Relaxed structures from a DFT study of the reaction O-Ta(NMe2)3(OH)* + H2O → O-Ta(NMe2)2(OH)2* + HNMe2 (co-reactant's ligand exchange; following O-H* + Ta(NMe2)5 → O-Ta(NMe2)4* + HNMe2 and then O-Ta(NMe2)4* + H2O → O-Ta(NMe2)3(OH)* + HNMe2; the grafted Ta is bonded to one O of the surface) on α-cristobalite SiO2(101) with 4.9 single silanols per nm²

They can include metastable forms, forms that only their symmetry keeps from distorting, and reference structures, such as a clean host or a free molecule. Many lattices were held, and may come from another functional. Learned potentials proposed many of the starting structures, and made any amorphous part.

A slab (6 C, 34 H, 3 N, 65 O, 32 Si and 1 Ta atoms), relaxed in r2SCAN+rVV10 with the first 40 atoms held:
141
Lattice="12.8567 0 0 -2.0524 12.6918 0 0 0 27.5" pbc="T T F"
H 7.08 2.814 6
H 3.353 5.987 6
H -0.375 9.16 6
H 8.755 12.333 6
H 1.73 0.184 6.474
H 10.859 3.357 6.474
H 7.132 6.53 6.474
H 3.405 9.703 6.474
O 5.86 1.102 7.332
O 2.133 4.275 7.332
O 11.262 7.448 7.332
O 7.535 10.621 7.332
Si 6.589 2.542 7.355
Si 2.862 5.715 7.355
Si -0.866 8.888 7.355
Si 8.264 12.061 7.355
Si 2.254 0.294 7.843
O 9.266 0.518 7.774
Si 11.383 3.467 7.843
O 5.539 3.691 7.774
Si 7.656 6.64 7.843
O 1.812 6.864 7.774
Si 3.929 9.813 7.843
O 10.942 10.037 7.774
O 0 2.816 7.898
O 9.129 5.989 7.898
O 5.402 9.162 7.898
O 1.675 12.335 7.898
Si 5.232 0.017 8.345
O 2.383 1.84 8.29
Si 1.505 3.19 8.345
O 11.512 5.013 8.29
Si 10.634 6.363 8.345
O 7.785 8.186 8.29
Si 6.907 9.536 8.345
O 4.058 11.358 8.29
O 7.806 2.577 8.414
O 4.078 5.75 8.414
O 0.351 8.923 8.414
O 9.48 12.096 8.414
Si 9.106 1.72 8.854
O 10.409 2.675 8.866
Si 5.377 4.892 8.859
O 6.682 5.846 8.865
Si 1.645 8.064 8.851
O 2.954 9.014 8.869
Si 10.784 11.239 8.851
O -0.774 12.198 8.866
O 5.265 0.675 9.812
O 1.542 3.832 9.823
O 10.663 7.009 9.822
O 6.898 10.141 9.843
O 1.381 7.487 10.334
O 8.932 1.156 10.362
O 5.19 4.326 10.363
O 10.614 10.67 10.355
O 0.084 2.158 11.221
O 9.204 5.342 11.226
O 1.823 11.642 11.215
Si 4.609 0.395 11.251
Si 0.872 3.575 11.26
Si 10 6.754 11.263
Si 6.289 9.929 11.326
O 5.517 8.514 11.406
O 3.548 1.567 11.59
O -0.153 4.772 11.601
O 8.986 7.96 11.614
O 5.284 11.153 11.656
Si 1.934 7.648 11.848
Si 9.407 1.376 11.895
Si 5.653 4.524 11.907
O 3.394 6.985 11.94
Si -1.738 10.881 11.88
O 7.136 3.92 12.14
O -0.262 10.283 12.122
O 10.879 0.762 12.16
O 2.087 9.208 12.249
O 9.523 2.942 12.277
O 5.749 6.071 12.338
O -1.645 12.447 12.271
O 5.769 0.452 12.37
Si 12.431 1.132 12.372
O 2.026 3.574 12.396
Si 8.677 4.316 12.371
O 11.162 6.763 12.388
Si 4.87 7.436 12.447
O 7.516 9.989 12.387
Si 1.298 10.608 12.356
Si 3.343 2.695 12.737
Si -0.378 5.896 12.747
O 4.621 3.678 12.833
O 0.9 6.881 12.837
Si 8.814 9.098 12.752
O 10.089 10.088 12.84
Si 5.031 12.289 12.787
O 8.366 0.598 12.857
O -0.182 1.826 13.835
O 8.893 5.024 13.83
O 1.552 11.301 13.816
O 4.775 7.99 13.939
H 0.741 1.816 14.135
H 9.809 5.037 14.146
H 2.467 11.242 14.134
H 3.321 1.049 14.248
O 2.997 1.954 14.153
O -0.738 5.166 14.162
H 8.56 7.432 14.223
O 8.616 8.397 14.214
O 4.743 11.639 14.225
H -0.399 4.271 14.288
H 5.362 8.688 14.353
H 8.253 11.675 14.376
H 6.231 1.911 14.864
H 8.585 2.51 15.161
H 7.111 9.293 15.223
O 6.244 9.72 15.19
C 8.713 11.738 15.369
H 9.326 12.65 15.382
H 9.379 10.871 15.485
C 6.304 1.415 15.845
H 5.539 0.634 15.887
Ta 5.815 11.555 15.893
N 7.634 0.86 16.07
C 8.611 1.929 16.095
H 9.616 1.528 16.221
N 7.698 11.766 16.405
H 6.062 2.166 16.61
H 4.261 9.155 16.582
H 8.405 2.636 16.914
C 3.987 9.77 17.439
H 2.898 9.914 17.435
N 4.673 11.06 17.403
C 8.229 11.955 17.736
H 10.846 0.204 17.812
H 8.911 11.135 18.004
H 4.252 9.223 18.354
H 6.852 0.17 18.474
C 4.315 11.888 18.543
H 7.421 11.981 18.472
H 3.227 12.038 18.59
H 4.621 11.403 19.48

A slab (6 C, 34 H, 3 N, 65 O, 32 Si and 1 Ta atoms), relaxed in r2SCAN+rVV10 with the first 40 atoms held:
141
Lattice="12.8567 0 0 -2.0524 12.6918 0 0 0 27.5" pbc="T T F"
H 7.08 2.814 6
H 3.353 5.987 6
H -0.375 9.16 6
H 8.755 12.333 6
H 1.73 0.184 6.474
H 10.859 3.357 6.474
H 7.132 6.53 6.474
H 3.405 9.703 6.474
O 5.86 1.102 7.332
O 2.133 4.275 7.332
O 11.262 7.448 7.332
O 7.535 10.621 7.332
Si 6.589 2.542 7.355
Si 2.862 5.715 7.355
Si -0.866 8.888 7.355
Si 8.264 12.061 7.355
Si 2.254 0.294 7.843
O 9.266 0.518 7.774
Si 11.383 3.467 7.843
O 5.539 3.691 7.774
Si 7.656 6.64 7.843
O 1.812 6.864 7.774
Si 3.929 9.813 7.843
O 10.942 10.037 7.774
O 0 2.816 7.898
O 9.129 5.989 7.898
O 5.402 9.162 7.898
O 1.675 12.335 7.898
Si 5.232 0.017 8.345
O 2.383 1.84 8.29
Si 1.505 3.19 8.345
O 11.512 5.013 8.29
Si 10.634 6.363 8.345
O 7.785 8.186 8.29
Si 6.907 9.536 8.345
O 4.058 11.358 8.29
O 7.806 2.577 8.414
O 4.078 5.75 8.414
O 0.351 8.923 8.414
O 9.48 12.096 8.414
Si 9.111 1.721 8.85
Si 10.772 11.24 8.843
O 10.41 2.68 8.864
Si 5.379 4.89 8.856
O 6.68 5.849 8.865
Si 1.65 8.065 8.858
O 2.954 9.021 8.867
O -0.771 12.182 8.872
O 5.234 0.639 9.83
O 1.552 3.821 9.829
O 10.687 7.022 9.814
O 6.902 10.164 9.836
O 5.207 4.294 10.349
O 10.471 10.681 10.328
O 8.97 1.142 10.351
O 1.458 7.502 10.363
O 9.257 5.3 11.169
Si 10.029 6.721 11.248
Si 4.648 0.389 11.31
O 0.231 2.06 11.251
Si 0.941 3.52 11.287
O 5.529 8.5 11.326
Si 6.305 9.92 11.317
O 1.851 11.638 11.349
O -0.136 4.673 11.644
O 8.992 7.898 11.616
O 3.604 1.565 11.675
O 5.309 11.12 11.726
O -0.309 10.134 11.801
Si 11.072 10.785 11.818
Si 9.495 1.357 11.869
Si 5.717 4.492 11.876
Si 1.956 7.649 11.9
O 10.967 0.73 12.109
O 7.204 3.89 12.096
O 3.436 7.043 12.084
O 9.616 2.924 12.249
Si 8.747 4.282 12.329
O 5.824 6.056 12.251
Si 1.162 10.547 12.326
O -1.594 12.32 12.315
O 5.867 0.47 12.357
Si 12.521 1.045 12.386
O 2.099 3.575 12.411
O 11.195 6.714 12.368
Si 4.971 7.422 12.408
O 2.039 9.201 12.361
O 7.519 9.935 12.39
Si -0.358 5.837 12.75
O 8.454 0.606 12.835
Si 3.413 2.709 12.818
O 4.705 3.691 12.849
O 0.926 6.813 12.831
Si 8.798 9.024 12.763
O 10.105 9.983 12.837
Si 5.114 12.308 12.813
O 8.971 5.008 13.778
O 1.049 11.146 13.847
O -0.108 1.717 13.856
O 5.085 8.005 13.914
H 0.312 11.758 13.971
H 9.884 4.983 14.106
H 0.814 1.773 14.157
O -0.747 5.158 14.183
H 5.963 8.233 14.242
O 8.47 8.313 14.188
O 3.073 2.054 14.253
H 8.699 7.378 14.265
O 4.885 11.766 14.303
H -0.351 4.302 14.381
H 3.734 1.425 14.682
H 7.122 11.268 14.731
H 2.217 12.166 14.853
H 6.922 3.48 14.972
H 8.258 2.332 15.19
H 8.295 12.499 15.247
O 4.678 0.247 15.282
C 7.528 11.79 15.595
C 7.459 2.868 15.709
Ta 6.55 0.004 15.982
H 8.037 11.054 16.237
N 6.478 12.474 16.325
N 6.563 1.934 16.368
H 4.858 3.183 16.366
H 7.918 3.553 16.437
C 5.479 2.603 17.064
H 9.858 1.151 17.245
C 9.089 0.411 17.515
N 3.886 11.613 17.521
H 1.92 12.378 17.537
H 4.832 1.88 17.566
H 5.875 3.293 17.823
H 5.694 10.575 17.811
H 2.047 10.655 17.929
H 4.23 9.599 18.048
H 8.316 0.917 18.096
C 2.528 11.636 18.05
C 4.676 10.592 18.197
H 7.518 12.354 18.162
H 2.542 11.868 19.125
H 4.709 10.781 19.28

A slab (6 C, 34 H, 3 N, 65 O, 32 Si and 1 Ta atoms), relaxed in r2SCAN+rVV10 with the first 40 atoms held:
141
Lattice="12.8567 0 0 -2.0524 12.6918 0 0 0 27.5" pbc="T T F"
H 7.08 2.814 6
H 3.353 5.987 6
H -0.375 9.16 6
H 8.755 12.333 6
H 1.73 0.184 6.474
H 10.859 3.357 6.474
H 7.132 6.53 6.474
H 3.405 9.703 6.474
O 5.86 1.102 7.332
O 2.133 4.275 7.332
O 11.262 7.448 7.332
O 7.535 10.621 7.332
Si 6.589 2.542 7.355
Si 2.862 5.715 7.355
Si -0.866 8.888 7.355
Si 8.264 12.061 7.355
Si 2.254 0.294 7.843
O 9.266 0.518 7.774
Si 11.383 3.467 7.843
O 5.539 3.691 7.774
Si 7.656 6.64 7.843
O 1.812 6.864 7.774
Si 3.929 9.813 7.843
O 10.942 10.037 7.774
O 0 2.816 7.898
O 9.129 5.989 7.898
O 5.402 9.162 7.898
O 1.675 12.335 7.898
Si 5.232 0.017 8.345
O 2.383 1.84 8.29
Si 1.505 3.19 8.345
O 11.512 5.013 8.29
Si 10.634 6.363 8.345
O 7.785 8.186 8.29
Si 6.907 9.536 8.345
O 4.058 11.358 8.29
O 7.806 2.577 8.414
O 4.078 5.75 8.414
O 0.351 8.923 8.414
O 9.48 12.096 8.414
Si 1.649 8.062 8.85
Si 10.775 11.238 8.847
Si 9.111 1.721 8.852
O 10.41 2.68 8.864
Si 5.379 4.891 8.856
O 6.68 5.85 8.864
O 2.95 9.022 8.869
O -0.771 12.185 8.87
O 5.2 0.626 9.835
O 1.558 3.848 9.815
O 10.689 7.028 9.811
O 6.9 10.173 9.835
O 1.446 7.455 10.334
O 10.522 10.665 10.335
O 8.97 1.153 10.357
O 5.213 4.306 10.354
O 0.232 2.114 11.244
O 9.24 5.345 11.183
Si 10.027 6.758 11.249
Si 4.65 0.463 11.341
Si 0.936 3.572 11.271
O 5.492 8.554 11.335
Si 6.296 9.958 11.318
O 1.832 11.732 11.501
O -0.146 4.727 11.607
O 9.006 7.952 11.604
O 3.631 1.664 11.686
O 5.316 11.174 11.719
Si 11.096 10.821 11.837
Si 9.507 1.389 11.87
Si 5.724 4.538 11.877
Si 1.964 7.627 11.856
O -0.29 10.155 11.9
O 3.438 7.009 12.046
O 10.98 0.776 12.108
O 7.2 3.918 12.112
O 9.616 2.961 12.234
O 5.858 6.11 12.218
O 2.079 9.191 12.249
O 5.911 0.568 12.335
Si 8.743 4.314 12.336
O -1.585 12.37 12.261
Si 12.538 1.087 12.376
O 2.094 3.666 12.392
O 11.189 6.75 12.376
Si 4.957 7.442 12.389
O 7.507 9.96 12.395
Si 1.205 10.538 12.375
Si -0.362 5.867 12.736
Si 3.402 2.806 12.825
O 0.924 6.848 12.828
Si 8.803 9.069 12.761
O 10.098 10.042 12.846
Si 5.123 12.364 12.805
O 8.482 0.634 12.855
O 4.694 3.789 12.871
O -0.08 1.753 13.845
O 8.974 5.026 13.791
O 5.02 8.004 13.908
O 1.203 11.021 13.942
H 9.889 5.001 14.112
H 0.841 1.759 14.157
O -0.731 5.167 14.164
H 8.7 7.403 14.243
H 5.88 8.274 14.25
O 8.496 8.346 14.185
O 3.038 2.176 14.262
H -0.338 4.304 14.34
O 4.842 11.82 14.287
H 1.033 10.327 14.586
H 3.678 1.524 14.684
H 7.009 11.213 14.824
H 2.136 12.288 14.775
H 6.816 3.553 14.954
H 8.164 2.414 15.142
O 4.628 0.34 15.226
H 8.229 12.426 15.265
C 7.372 2.944 15.679
C 7.432 11.774 15.654
Ta 6.484 0.079 15.951
H 7.905 11.064 16.349
N 6.407 12.552 16.33
N 6.497 2.004 16.357
H 4.776 3.229 16.387
H 7.844 3.63 16.398
H 9.864 1.226 17.131
C 5.419 2.659 17.073
H 1.768 12.313 17.341
C 9.056 0.557 17.463
N 3.78 11.692 17.482
H 4.792 1.925 17.587
H 5.82 3.353 17.825
H 1.994 10.619 17.837
C 2.393 11.641 17.928
H 8.312 1.15 17.997
H 5.631 10.809 17.955
H 4.228 9.738 18.144
H 7.448 12.533 18.171
C 4.589 10.769 18.267
H 2.321 11.924 18.988
H 4.527 11.015 19.337

A slab (6 C, 34 H, 3 N, 65 O, 32 Si and 1 Ta atoms), relaxed in r2SCAN+rVV10 with the first 40 atoms held:
141
Lattice="12.8567 0 0 -2.0524 12.6918 0 0 0 27.5" pbc="T T F"
H 7.08 2.814 6
H 3.353 5.987 6
H -0.375 9.16 6
H 8.755 12.333 6
H 1.73 0.184 6.474
H 10.859 3.357 6.474
H 7.132 6.53 6.474
H 3.405 9.703 6.474
O 5.86 1.102 7.332
O 2.133 4.275 7.332
O 11.262 7.448 7.332
O 7.535 10.621 7.332
Si 6.589 2.542 7.355
Si 2.862 5.715 7.355
Si -0.866 8.888 7.355
Si 8.264 12.061 7.355
Si 2.254 0.294 7.843
O 9.266 0.518 7.774
Si 11.383 3.467 7.843
O 5.539 3.691 7.774
Si 7.656 6.64 7.843
O 1.812 6.864 7.774
Si 3.929 9.813 7.843
O 10.942 10.037 7.774
O 0 2.816 7.898
O 9.129 5.989 7.898
O 5.402 9.162 7.898
O 1.675 12.335 7.898
Si 5.232 0.017 8.345
O 2.383 1.84 8.29
Si 1.505 3.19 8.345
O 11.512 5.013 8.29
Si 10.634 6.363 8.345
O 7.785 8.186 8.29
Si 6.907 9.536 8.345
O 4.058 11.358 8.29
O 7.806 2.577 8.414
O 4.078 5.75 8.414
O 0.351 8.923 8.414
O 9.48 12.096 8.414
Si 9.111 1.722 8.849
Si 10.774 11.237 8.849
O 10.41 2.68 8.865
Si 5.378 4.891 8.855
O 6.68 5.848 8.865
Si 1.649 8.065 8.858
O 2.954 9.021 8.867
O -0.772 12.185 8.869
O 5.224 0.629 9.843
O 1.55 3.852 9.813
O 10.68 7.017 9.817
O 6.927 10.161 9.833
O 10.503 10.664 10.332
O 8.954 1.155 10.354
O 5.198 4.299 10.351
O 1.456 7.496 10.36
O 0.196 2.12 11.223
O 9.204 5.35 11.196
Si 4.634 0.41 11.326
Si 0.906 3.574 11.258
Si 10.004 6.757 11.251
O 5.473 8.545 11.311
Si 6.287 9.944 11.296
O 1.832 11.677 11.422
O -0.164 4.737 11.599
O 8.987 7.96 11.594
O 5.311 11.185 11.631
O 3.62 1.61 11.706
Si 11.075 10.823 11.838
Si 9.484 1.393 11.867
Si 5.693 4.527 11.879
Si 1.932 7.678 11.9
O -0.32 10.152 11.893
O 10.953 0.779 12.107
O 7.169 3.914 12.122
O 3.408 7.059 12.114
O 9.586 2.962 12.235
O 5.808 6.098 12.223
O -1.613 12.378 12.246
Si 8.712 4.314 12.345
O 2.031 9.226 12.34
O 5.864 0.494 12.389
Si 12.513 1.091 12.361
O 2.07 3.645 12.376
O 11.157 6.743 12.386
Si 4.945 7.455 12.393
O 7.465 9.949 12.408
Si 1.148 10.585 12.421
Si -0.385 5.868 12.739
O 8.456 0.627 12.844
Si 3.369 2.781 12.806
O 0.892 6.853 12.836
Si 8.778 9.072 12.754
O 10.059 10.057 12.843
Si 5.14 12.314 12.777
O 4.663 3.755 12.862
O -0.104 1.773 13.824
O 8.936 5.016 13.805
O 5.097 8.042 13.901
O 1.007 11.133 13.922
H 5.165 0.523 14.145
H 0.813 1.758 14.144
H 9.849 4.985 14.131
O -0.745 5.143 14.157
H 8.701 7.397 14.233
H 5.986 8.291 14.184
O 8.461 8.331 14.172
O 4.923 11.669 14.222
O 2.97 2.161 14.25
H -0.384 4.259 14.296
H 1.631 11.794 14.318
H 3.534 1.457 14.646
O 4.748 0.203 14.962
H 3.334 9.222 15.118
H 1.603 9.201 15.502
H 7.034 11.799 15.469
H 7.499 10.117 15.782
C 2.606 9.278 15.936
Ta 4.097 11.745 16.001
C 7.028 11.008 16.219
H 4.98 1.894 16.414
H 2.787 8.415 16.59
N 2.752 10.523 16.684
N 5.673 10.714 16.667
H 6.481 2.652 16.989
H 7.654 11.327 17.066
C 5.737 1.87 17.192
H 6.138 8.727 17.198
N 6.377 0.557 17.272
H 0.759 10.688 17.321
C 5.688 9.632 17.633
C 1.774 10.682 17.739
H 4.678 9.397 17.969
H 8.116 1.353 18.18
H 5.264 2.109 18.155
H 1.939 11.62 18.273
C 7.351 0.585 18.36
H 1.839 9.851 18.456
H 6.293 9.897 18.514
H 5.789 12.312 18.473
H 6.85 0.84 19.304

A slab (6 C, 36 H, 3 N, 66 O, 32 Si and 1 Ta atoms), relaxed in r2SCAN+rVV10 with the first 40 atoms held:
144
Lattice="12.8567 0 0 -2.0524 12.6918 0 0 0 27.5" pbc="T T F"
H 7.08 2.814 6
H 3.353 5.987 6
H -0.375 9.16 6
H 8.755 12.333 6
H 1.73 0.184 6.474
H 10.859 3.357 6.474
H 7.132 6.53 6.474
H 3.405 9.703 6.474
O 5.86 1.102 7.332
O 2.133 4.275 7.332
O 11.262 7.448 7.332
O 7.535 10.621 7.332
Si 6.589 2.542 7.355
Si 2.862 5.715 7.355
Si -0.866 8.888 7.355
Si 8.264 12.061 7.355
Si 2.254 0.294 7.843
O 9.266 0.518 7.774
Si 11.383 3.467 7.843
O 5.539 3.691 7.774
Si 7.656 6.64 7.843
O 1.812 6.864 7.774
Si 3.929 9.813 7.843
O 10.942 10.037 7.774
O 0 2.816 7.898
O 9.129 5.989 7.898
O 5.402 9.162 7.898
O 1.675 12.335 7.898
Si 5.232 0.017 8.345
O 2.383 1.84 8.29
Si 1.505 3.19 8.345
O 11.512 5.013 8.29
Si 10.634 6.363 8.345
O 7.785 8.186 8.29
Si 6.907 9.536 8.345
O 4.058 11.358 8.29
O 7.806 2.577 8.414
O 4.078 5.75 8.414
O 0.351 8.923 8.414
O 9.48 12.096 8.414
Si 10.774 11.238 8.85
Si 9.111 1.721 8.851
O 10.41 2.679 8.865
Si 5.378 4.893 8.859
O 6.681 5.848 8.865
Si 1.648 8.064 8.853
O 2.953 9.02 8.868
O -0.771 12.186 8.869
O 5.215 0.616 9.848
O 1.547 3.855 9.811
O 10.678 7.016 9.817
O 6.94 10.151 9.835
O 1.434 7.48 10.345
O 10.512 10.672 10.337
O 8.952 1.158 10.356
O 5.203 4.336 10.369
O 0.201 2.113 11.217
O 9.195 5.352 11.196
Si 9.997 6.759 11.248
Si 4.639 0.42 11.34
Si 0.9 3.573 11.254
O 5.453 8.558 11.308
Si 6.284 9.952 11.291
O 1.806 11.701 11.47
O -0.18 4.727 11.593
O 8.982 7.964 11.585
O 5.325 11.208 11.596
O 3.64 1.634 11.712
Si 11.066 10.829 11.849
Si 9.474 1.393 11.873
Si 5.685 4.561 11.904
Si 1.913 7.653 11.881
O -0.327 10.159 11.925
O 10.95 0.789 12.106
O 3.392 7.039 12.082
O 9.569 2.965 12.24
O 7.157 3.944 12.152
O 5.8 6.132 12.276
O 2.03 9.205 12.31
O -1.618 12.382 12.268
O 5.872 0.488 12.396
Si 12.508 1.099 12.365
O 2.062 3.655 12.372
Si 8.709 4.324 12.356
O 11.149 6.742 12.384
Si 4.91 7.477 12.388
O 7.449 9.935 12.417
Si 1.153 10.564 12.429
Si -0.401 5.856 12.736
Si 3.364 2.8 12.814
O 0.881 6.838 12.828
Si 8.77 9.064 12.757
O 10.043 10.06 12.841
Si 5.147 12.294 12.79
O 8.453 0.627 12.851
O 4.647 3.789 12.877
O -0.111 1.798 13.82
O 8.951 5.026 13.813
O 4.984 8.121 13.891
O 1.114 11.011 13.98
H 5.081 0.451 14.067
H 0.805 1.792 14.144
H 9.867 4.996 14.13
O -0.767 5.13 14.15
H 8.709 7.382 14.23
H 5.868 8.339 14.218
O 8.471 8.317 14.17
O 4.926 11.592 14.195
O 2.957 2.174 14.25
H -0.406 4.246 14.292
H 1.613 11.827 14.319
H 3.524 1.465 14.646
O 4.654 0.189 14.901
H 6.904 2.728 14.869
H 3.743 9.467 14.867
H 2.331 10.142 14.92
H 6.696 10.474 15.061
O 3.157 9.999 15.437
H 8.99 1.649 15.608
H 5.384 2.302 15.683
C 6.462 2.374 15.813
Ta 4.163 11.996 16.023
C 6.742 10.273 16.13
N 7.043 1.096 16.213
H 6.726 9.185 16.3
C 8.46 1.294 16.505
H 7.71 10.631 16.509
H 6.672 3.137 16.575
H 8.923 0.366 16.835
N 5.639 10.917 16.827
H 8.587 2.055 17.288
N 2.914 11.926 17.581
H 3.336 0.555 17.849
H 4.933 1.332 17.806
H 2.712 9.838 17.772
H 1.181 10.73 17.83
C 4.391 0.447 18.142
C 2.242 10.756 18.121
C 5.741 10.628 18.253
H 5.723 9.543 18.436
H 6.695 11.007 18.65
H 4.926 11.096 18.803
H 4.428 0.419 19.241
H 2.278 10.775 19.22

A slab (6 C, 36 H, 3 N, 66 O, 32 Si and 1 Ta atoms), relaxed in r2SCAN+rVV10 with the first 40 atoms held:
144
Lattice="12.8567 0 0 -2.0524 12.6918 0 0 0 27.5" pbc="T T F"
H 7.08 2.814 6
H 3.353 5.987 6
H -0.375 9.16 6
H 8.755 12.333 6
H 1.73 0.184 6.474
H 10.859 3.357 6.474
H 7.132 6.53 6.474
H 3.405 9.703 6.474
O 5.86 1.102 7.332
O 2.133 4.275 7.332
O 11.262 7.448 7.332
O 7.535 10.621 7.332
Si 6.589 2.542 7.355
Si 2.862 5.715 7.355
Si -0.866 8.888 7.355
Si 8.264 12.061 7.355
Si 2.254 0.294 7.843
O 9.266 0.518 7.774
Si 11.383 3.467 7.843
O 5.539 3.691 7.774
Si 7.656 6.64 7.843
O 1.812 6.864 7.774
Si 3.929 9.813 7.843
O 10.942 10.037 7.774
O 0 2.816 7.898
O 9.129 5.989 7.898
O 5.402 9.162 7.898
O 1.675 12.335 7.898
Si 5.232 0.017 8.345
O 2.383 1.84 8.29
Si 1.505 3.19 8.345
O 11.512 5.013 8.29
Si 10.634 6.363 8.345
O 7.785 8.186 8.29
Si 6.907 9.536 8.345
O 4.058 11.358 8.29
O 7.806 2.577 8.414
O 4.078 5.75 8.414
O 0.351 8.923 8.414
O 9.48 12.096 8.414
Si 9.112 1.723 8.845
Si 10.774 11.237 8.847
O 10.411 2.681 8.864
Si 5.377 4.893 8.86
O 6.681 5.847 8.865
Si 1.644 8.063 8.851
O 2.951 9.017 8.87
O -0.77 12.184 8.869
O 1.572 3.855 9.811
O 10.685 7.021 9.814
O 6.93 10.132 9.848
O 5.234 0.594 9.859
O 8.963 1.153 10.347
O 1.394 7.471 10.332
O 10.5 10.671 10.331
O 5.203 4.332 10.369
O 0.262 2.074 11.187
O 9.232 5.342 11.19
Si 0.944 3.54 11.255
Si 10.034 6.746 11.256
Si 6.33 9.907 11.331
Si 4.678 0.371 11.355
O 5.496 8.521 11.36
O 1.883 11.635 11.49
O -0.152 4.669 11.615
O 9.019 7.939 11.626
O 3.656 1.562 11.737
O 5.367 11.16 11.676
Si 9.53 1.398 11.844
O -0.294 10.121 11.828
Si 11.104 10.809 11.824
Si 5.713 4.533 11.899
O 3.415 6.975 11.945
Si 1.933 7.597 11.851
O 10.999 0.772 12.056
O 7.193 3.911 12.098
O 9.627 2.965 12.217
Si 12.556 1.07 12.334
Si 8.735 4.306 12.337
O 5.816 6.09 12.316
O 2.045 9.141 12.322
O -1.562 12.358 12.253
O 5.91 0.461 12.416
O 2.107 3.601 12.376
O 11.203 6.713 12.373
Si 4.902 7.426 12.406
O 7.517 9.912 12.432
Si 1.166 10.501 12.404
Si -0.364 5.812 12.744
O 8.514 0.644 12.837
Si 3.409 2.751 12.817
O 0.935 6.772 12.827
Si 8.84 9.051 12.793
O 10.106 10.057 12.847
Si 5.214 12.313 12.797
O 4.699 3.723 12.87
O -0.083 1.777 13.789
O 8.932 4.997 13.804
O 4.943 7.989 13.918
O 1.001 10.949 13.948
H 0.826 1.761 14.128
H 9.844 5.013 14.131
H 5.204 0.354 14.179
O -0.733 5.101 14.166
H 8.547 7.38 14.23
O 8.679 8.336 14.24
O 3.011 2.14 14.269
H -0.423 4.194 14.281
H 4.203 8.553 14.273
H 1.543 11.683 14.323
O 5.055 11.733 14.272
H 3.579 1.47 14.695
H 2.378 9.649 14.897
O 4.774 0.022 14.986
O 3.31 9.625 15.167
H 5.701 9.349 15.308
H 7.185 11.201 15.461
H 7.72 1.071 15.591
Ta 3.955 11.378 15.879
H 7.821 9.726 16.225
N 5.707 9.89 16.177
C 7.049 10.497 16.282
C 7.788 0.978 16.676
H 8.849 0.854 16.939
H 7.442 1.921 17.123
H 4.524 8.426 17.116
H 2.101 9.065 17.089
H 0.667 10.114 17.081
H 7.127 11.03 17.23
N 4.935 12.554 17.17
H 6.278 8.182 17.308
C 5.478 8.929 17.273
N 2.521 11.121 17.277
C 1.668 9.968 17.516
H 0.941 12.485 17.573
H 4.614 0.475 17.794
C 1.951 12.278 17.956
H 5.454 9.467 18.222
H 1.534 9.815 18.596
C 5.074 12.423 18.603
H 6.117 12.224 18.895
H 4.445 11.613 18.976
H 1.862 12.098 19.037
H 6.83 0.662 19.11
